Computed values

* the reaction CCHCHCHC* → CHCHCHC* + C* on Si-terminated Mo3Si(110): optB88-vdW//rev-vdW-DF2 (remark: the same calculation in rev-vdW-DF2 missed its lab check; the barrier may be too low, as DFT didn't follow the whole path) activation barrier from the adsorbed reactant 1.54 eV
* MoOCl4(ads) → MoCl4(ads) + O(ads) on the Mo(110) surface: optB88-vdW//rev-vdW-DF2 (remark: the same calculation in rev-vdW-DF2 missed its lab check; the saddle has no imaginary mode on a rigid slab; it probably has a faster way to split; further bonds break past the saddle) activation barrier from the adsorbed reactant 0.12 eV, energy of the transition state relative to the gas-phase reactant -5.86 eV
* the reaction HCO* → CO* + H* on Si-terminated NiSi2(111): RPBE//rev-vdW-DF2 activation barrier from the adsorbed reactant 0.68 eV
* CH3N(CH3)CH2CHN(CH3)CH3(ads) → CH3N(CH3)CHCHN(CH3)CH3(ads) + H(ads) on the Co(0001) surface: optB88-vdW//rev-vdW-DF2 (remark: the same calculation in rev-vdW-DF2 missed its lab check) activation barrier from the adsorbed reactant 0.57 eV